1. CaSc2Zn9 (C2/m, no. 12), (100) surface plane, 4.3 Å film: SG4 (remark: doubtful: it includes the strain energy of another functional's geometry) E_surf 1.4 J/m^2